Simulation summary

At the RPBE//rev-vdW-DF2 level, the H-transfer step from adsorbed CH$_2$OH to the Ru(0001) surface, CH$_2$OH* → HCHO* + H* shows an activation barrier from the adsorbed reactant of 0.76 eV.
According to hybrid DFT (HSE06), oxygen–nitrogen-vacancy complex, with oxygen on the boron sublattice, in a free-standing hexagonal BN monolayer (remark: a charge is only barely stable) has a most stable charge with Fermi level in mid gap of 0.00 e, a highest stable charge of 1 e and a lowest stable charge of -1 e.
According to ωB97M-V/SMD//B3LYP-D4, the aqueous cleavage of the Si-O bond of Si(C2H5)(OH)2-OSiH3 (a cluster model of a low-k film or a silane's monolayer) by OH⁻ (3 further explicit waters, etchant at 1 mol/L, associative path) (remark: this method missed its lab check) has a gas-phase electronic part of the Gibbs energy barrier at 25 °C of 31.0 kJ/mol, a continuum solvation part of the Gibbs energy barrier at 25 °C of 21.8 kJ/mol, a zero-point part of the Gibbs energy barrier at 25 °C of 4.0 kJ/mol, a thermal enthalpy part of the Gibbs energy barrier at 25 °C of -6.5 kJ/mol and an entropic (-TΔS) part of the Gibbs energy barrier at 25 °C of 16.0 kJ/mol.
At the DFT-LDA level, wurtzite Zn$_{0.67}$Mg$_{0.33}$O doped with Na on 4.17% of cation sites and charge-compensated by vacancies on 2.08% of the O sites (relaxed lattice parameters and positions (zero stress), one Zn$_{30}$Mg$_{16}$Na$_2$O$_{47}$ SQS, no configurational averaging) (remark: not checked against measurements) shows an electromechanical coupling kt² of 14.9 %.
According to transition-state theory on HSE06-D3(BJ)//r²SCAN+rVV10 with a CCSD(T) cluster correction, the reaction SiH2Cl2(g) → SiHCl2* + H* (dissociative adsorption) at the two atoms of one dimer (bare Si and bare Si) on otherwise Cl-saturated Si(001)(2×1) (surface supercell of 2.36 nm²) (remark: r2SCAN+rVV10 missed its lab check on barriers) has a log10 of the rate constant of crossing the barrier in s⁻¹ (from the adsorbed state, 800 °C) of 9.9 and a log10 of the rate constant of crossing the barrier in s⁻¹ (from the adsorbed state, 1000 °C) of 10.3.
At the DFT (r2SCAN) level, an O atom (bonded to 3 Ga at 1.83 to 1.89 Å) in amorphous InGaZnO4 (cooled at 270 K/ps) (defect-free, quenched sample 5) (remark: such values missed their lab check; a learned potential made the glass) shows a quadrupole coupling C_Q of ¹⁷O of 5.49 MHz and a field-gradient asymmetry η of 0.52.
At the DLPNO-CCSD(T)/CBS//B3LYP-D4 plus ωB97M-V/SMD solvation level, the aqueous oxidation of the Si-Si bond of Si(OH)F2-SiH3 (a cluster model of silicon) by H2O2 (3 further explicit waters, etchant at 1 mol/L, multistep oxidation) (remark: this method missed its lab check; in ωB97M-V/SMD it lies below a neighboring minimum, so is no barrier from that side) shows a Gibbs energy of the first transition state relative to the separated reactants (Si-O forms and H transfer, 25 °C) of 57.5 kJ/mol.
At the RPBE on rescaled r²SCAN geometries level, an isolated 0.66 nm thick (111) slab of Rh [Fm$\bar{3}$m] (3 atomic layers thick, top surface covered by an ordered chlorine overlayer at 8 atoms nm⁻², T = 300 K, current ∥ [1$\bar{2}$1]) (remark: not checked against measurements; the adsorbed atoms are so close that they probably repel and overlap) shows a ballistic conductance per width of 13.8 G₀/nm, a ballistic conductance per cross-sectional area of 1.60 ×10¹⁵ S/m², a ratio to the bulk's ballistic conductance per area of 0.711, a ratio to the bulk's conductivity (at the same constant relaxation time) of 0.472 and a ratio to the clean film's ballistic conductance (along the same crystal direction) of 0.810.
According to rev-vdW-DF2//r²SCAN+rVV10, the reaction O-[C6H11]* + HfCl4 → O-HfCl3* + [C6H11]Cl at a full inhibitor layer of 3-hexyne (bound by hexyne + H* → C6H11*; 2.7 per nm²), less one molecule per cell, on native oxide of molybdenum, modeled as amorphous MoO$_3$ with 4.1 OH per nm² (supercell area of 1.46 nm²) (remark: not checked against measurements; a structure isn't fully relaxed; from a constrained structure, not a true saddle; one patch of a glass that a learned potential made) has a transition-state energy (relative to the separated reactants) of 1.07 eV and an activation barrier (from the adsorbed state) of 1.93 eV.
At the r²SCAN with semicore states level, an In atom (bonded to 6 O at 2.13 to 2.41 Å) in a-In–Ga–Zn–O with cation ratio In:Ga:Zn = 4:1:1 (pristine, quenched model 1) (remark: such values missed their lab check, which had only other elements; a learned potential made the glass; the sign means little, as η is near 1) shows a quadrupole coupling C_Q of ¹¹⁵In of 161 MHz.
At the optB88-vdW//r²SCAN+rVV10 level, bis(ethylcyclopentadienyl)ruthenium adsorbed on a full inhibitor layer of pivalic acid (bound by tBuCOOH + OH* → C5H9O2* + H2O; 0.7 per nm²) on model SiOCH: methylated a-SiO$_2$, 2.8 Si-CH$_3$ nm⁻², 1.4 OH nm⁻² (supercell area of 1.45 nm²) (remark: not checked against measurements; one patch of a glass that a learned potential made; the slab may have a lower form) shows a molecular adsorption energy (negative if bound) of -0.99 eV.
At the r²SCAN+rVV10 level, V-doped polar orthorhombic (Pca2_1) HfO$_2$ with V on 12.5% of the cation sites and compensating vacancies on 3.12% of the cation sites (at zero stress, single quasirandom Hf$_{27}$V$_4$O$_{64}$ supercell without domain walls, tensor axes: 1 long axis, 3 along P (P = 0 in fluorite)) (remark: not checked against measurements) shows a piezoelectric constant d33 of -2.7 pm/V, a piezoelectric constant d31 of -6.6 pm/V, a piezoelectric constant d32 of -0.9 pm/V, a piezoelectric constant d15 of -7.4 pm/V, a piezoelectric constant d24 of 9.6 pm/V and a piezoelectric constant d33,f of a clamped film (along c) of -4.52 pm/V.
At the r²SCAN with HSE06 band edges level, Fe on Mg's site in MgO [Fm-3m] (in the growth that favours it most, with chemical potentials relative to the elements of 0 eV for Fe and -3.06 eV for Mg) (remark: an unsure finite-size correction; not checked against measurements) shows a formation energy with Fermi level at valence band top (charge +3) of -3.72 eV.
According to r²SCAN+rVV10, one Ne atom in Si$_{22}$C$_{22}$O$_{33}$H$_{66}$ supercell representing low-k OSG (SiCOH) with one terminal methyl per Si (site of lowest insertion energy in one supercell, nearest atom of the unperturbed glass 2.54 Å from its center, tightest contact Ne–H 2.61 Å, thermal motion neglected) (remark: the glass is a bond-switching model) has a Bader charge of Ne of -0.02 e, a largest displacement of an atom of the glass of 0.10 Å and a strain energy of the glass of 0.00 eV.
At the PBE0-D3(BJ) level, the gas-phase reaction Ru(thd)2(CO)2 + H2 → RuH(thd)(CO)2 + Hthd (thd: 2,2,6,6-tetramethyl-3,5-heptanedionato) (remark: not checked against measurements) shows a reaction enthalpy at 298 K of 48.8 kJ/mol and a reaction entropy at 298 K and 1 bar of 97 J/(mol K).
According to DFT (r2SCAN), Cu$_{\mathrm{i}}$ diffusion in rhombohedral perovskite AlLaO$_3$ (path: the lowest for long-range travel, charge +1) (remark: rough, as the host's stress is far from linear; a rival form or path lies close; an unconfirmed saddle; not checked against measurements) has a migration volume (positive if pressure raises the barrier) of 3.8 Å³, a slope of the migration barrier with tensile biaxial strain in the (001) plane of -42 meV/%, a slope of the migration barrier with tensile strain under uniaxial stress along [100] (minimum over orientations) of -42 meV/% and a slope of the migration barrier with tensile strain under uniaxial stress along [100] (maximum over orientations) of 48 meV/%.
According to DFT (r2SCAN), a missing indium atom paired with hydrogen at an interstitial site (v$_{\mathrm{In}}$–H$_{\mathrm{i}}$) in bixbyite In$_2$O$_3$ (charge -2, on the In site with 6 O at 2.13 to 2.23 Å, atom: In with 6 O at 2.08 to 2.26 Å, 3.3 Å from the defect) has a Bader charge of In (ground state) of 1.94 e and a change in the Bader charge of In (from the perfect crystal) of 0.00 e.
At the transition-state theory with Eckart tunneling on PW6B95-D3(BJ)//ωB97X-D3(BJ) level, the gas-phase reaction Al(CH3CH(CH3)O)(CH3)2 + SiH3NHSiH3 → Al(N(SiH3)2)(CH3)2 + CH3CH(CH3)OH (second reactant: a molecular model of an imide bridge; surface modeled: silicon nitride) (remark: not checked against measurements; overstated, as the saddle lies below the reactants) shows a log10 of the rate constant in cm³ molecule⁻¹ s⁻¹ (100 °C, high-pressure limit) of -14.3, a log10 of the rate constant in cm³ molecule⁻¹ s⁻¹ (200 °C, high-pressure limit) of -14.1, a log10 of the rate constant in cm³ molecule⁻¹ s⁻¹ (300 °C, high-pressure limit) of -14.4 and a log10 of the rate constant in cm³ molecule⁻¹ s⁻¹ (400 °C, high-pressure limit) of -14.7.
According to DFT (r2SCAN), an H atom (of a hydroxyl; nearest O at 0.988 and 1.78 Å; its O has In at 2.18 Å (which has 6 O), In at 2.21 Å (5 O), In at 2.24 Å (6 O)) at interstitial H (charge +1; as a hydroxyl; nearest metals In at 2.5 Å, In at 2.6 Å, In at 2.8 Å, In at 2.9 Å and In at 2.9 Å) in amorphous ternary oxide containing indium and gallium in a mole ratio of 3 to 1 (remark: such values missed their lab check, which had only other elements; a learned potential made the glass) has a quadrupole coupling C_Q of ²H of 0.228 MHz and a field-gradient asymmetry η of 0.05.
At the DD-RSH-CAM level, Pt on Ti's site in anatase TiO2 [I41/amd] (remark: the carriers may be the host's own; a charge may not be stable; a further charge may be stable) shows a highest stable charge of 4 e.
According to DD-PBE0 on HSE06 geometries, carbon at an interstitial site (C$_{\mathrm{i}}$) in monoclinic HfO$_2$ [P2$_1$/c] (charge -1, spin 1/2, about C1 symmetry, nucleus: O with 1 C at 1.43 Å and 3 Hf at 2.10 to 2.28 Å, 1.43 Å from the atom with the most spin) (remark: this charge is never the stable one) has an isotropic ¹⁷O hyperfine coupling a of -14.8 MHz, an axial ¹⁷O hyperfine coupling b (A∥ = a + 2b) of -24.4 MHz, a quadrupole coupling eQVzz/h of ¹⁷O of -4.93 MHz and a net spin on the atom (in its Voronoi cell) of 0.138 electrons.
At the hybrid DFT (HSE06) level, the F_O defect in a-In-Ga-Zn-O with a cation ratio of In:Ga:Zn = 1:3:6 (O site with Ga–O = 1.79 Å and Zn–O = 1.90, 2.00 Å before defect formation, E$_F$ = E$_{CBM}$, chemical potentials from ½F$_2$ and ½O$_2$) (remark: a learned potential made the glass; not checked against measurements; one site in one model; a lower form of another sort isn't counted) shows a formation energy (charge +1) of -0.35 eV.
At the harmonic transition-state theory on optB88-vdW//rev-vdW-DF2 level, the reaction Co(CH2CHCH2)* → Co* + CH2CHCH2* on Co/Si-terminated CoSi(100) precovered with 8.5 SiCl per nm² (1.17 nm² cell) (remark: the same calculation in rev-vdW-DF2 missed its lab check on clean surfaces' barriers; the search may have missed a lower arrangement of the layer; a lower path may have been missed; no saddle, and the path may rise further) shows a log10 of the forward rate constant in s⁻¹ (200 °C) of 9.2, a log10 of the forward rate constant in s⁻¹ (300 °C) of 10.0 and a log10 of the forward rate constant in s⁻¹ (400 °C) of 10.5.
According to transition-state theory on r²SCAN+rVV10, the reaction C6H13* → C6H12 + H* at a full inhibitor layer of hexanethiol (bound by HexSH → C6H13* + S* + ½ H2; 2.6 per nm²) on pristine Mo(110) (supercell area of 1.54 nm²) (remark: this method missed its lab check on layers' densities and losses) has a Arrhenius activation energy of the forward reaction (250 °C) of 0.21 eV, a log10 of the prefactor of the forward reaction in s⁻¹ (250 °C) of 13.4, a log10 of the rate constant of the forward reaction in s⁻¹ (250 °C) of 11.3, a log10 of the reverse rate constant in s⁻¹ (250 °C) of 10.8, a Arrhenius activation energy of desorption of the gaseous product (250 °C) of 1.25 eV and a log10 of the prefactor of desorption of the gaseous product in s⁻¹ (250 °C) of 18.7.